First-principles data

crystal, space group, theory, bulk modulus [GPa]
Zn₄HfGeSi₂N₈, No. 1, PET-OMat-S (machine-learned potential), 163